Calculated properties

LDA on r2SCAN+rVV10 geometries gives a cubic MgO (110) slab model (rock salt, Fm-3m, 10 cation layers, no substrate) (2×2 supercell, 1 NH3 adsorbed on each surface per 50 Å² cell) (remark: not checked against measurements) a γ_surf (mean of both faces, relative to the crystal and free NH3 at 0 K) of 1.9 J m⁻², an energy relative to the bulk rock salt (Fm-3m) phase and free NH3 at 0 K of 287.3 meV per cation and a mean NH3 uptake energy per molecule, relative to the adsorbate-free film (negative if downhill) of -2.146 eV.